First-principles data

| Formula | Symmetry | Case | Theory | Remark | Result |
|---|---|---|---|---|---|
| tetragonal NiRh2Sc | P4/mmm | Pt_{Ni} defect, site fraction 1/8 | rMS-RPBEl | doubtful: it includes the strain energy of another functional's geometry | substitution energy E_sub -1.0 eV |
| Ti5Al11 | P4mm | Pb substituting for Al (site 7 of 7), 1 in 22 | DFT-r2SCAN | - | electronic density of states near the Fermi level (within about 0.4 eV) 0.436 states/eV per atom |